Relaxed structures from a DFT study of the gas-phase protolysis InCl3 + CH3CH2OH → In(CH3CH2O)Cl2 + HCl

They can include metastable forms and fragments. Learned potentials proposed many of the starting structures.

A free molecule (2 C, 2 Cl, 5 H, 1 In and 1 O atoms, singlet), relaxed in ωB97X-D3(BJ):
11
pbc="F F F"
In -0.096 0.992 1.795
C -0.183 -1.114 -0.893
H -1.066 -1.039 -0.232
H 0.463 -1.926 -0.525
H -0.55 -1.385 -1.896
C 0.582 0.2 -0.928
H -0.073 1.009 -1.304
H 1.434 0.124 -1.625
O 1.13 0.536 0.343
Cl -2.302 1.439 1.321
Cl 0.66 1.164 3.945

The reactants' complex (2 C, 3 Cl, 6 H, 1 In and 1 O atoms, singlet), relaxed in ωB97X-D3(BJ):
13
pbc="F F F"
In 0.109 -0.261 -2.072
Cl -2.101 -0.87 -2.276
Cl 0.589 2 -1.911
Cl 1.782 -1.631 -2.907
C -0.963 0.495 1.222
H -1.101 1.155 2.091
H -1.624 -0.377 1.332
H -1.266 1.058 0.325
C 0.486 0.07 1.14
H 1.151 0.932 0.973
H 0.801 -0.465 2.049
O 0.629 -0.853 0.023
H 1.51 -1.253 0.012
